Computed values

When I-covered Si(111) at 5.2 I atoms/nm², starting from the clean (2×2) reconstruction with adatoms and rest atoms (in-plane supercell area: 1.53 nm2) is calculated with r²SCAN+rVV10 (remark: a rebuilt layer, which a real surface needn't reach; from a provisional projection), the back-bond strength as mean ICOHP before modification, Si–Si bonds that stay intact at surface Si bonding to 1 added I is -4.93 eV and the final-state average ICOHP of the unbroken back bonds to Si of surface Si atoms having 1 added I neighbors is -5.08 eV.
We ran r²SCAN+rVV10 on β-Si3N4(10-10) after adsorption of 1.5 hydrogen atoms per nm² on the clean surface (in-plane supercell area: 1.32 nm2) (remark: from a provisional projection) and found that its baseline mean ICOHP per surviving N–Si back bond, prior to modification, surface N that goes on to bond 1 added H is -10.63 eV and its final-state average ICOHP of the unbroken back bonds to Si of surface N atoms having 1 added H neighbours is -8.65 eV.